Ru2P2Se in Pmn2_1, orthorhombic by r²SCAN+rVV10 → volume 15 Å³ per atom
Mg4SiN4 in Pbca by r2SCAN meta-GGA → volume 12 Å³ per atom
PdFe6 in Cmmm, orthorhombic by r2SCAN meta-GGA → volume 12 Å³ per atom
Ni12Al11Si in P4/mmm by r2SCAN meta-GGA → volume 12 Å³ per atom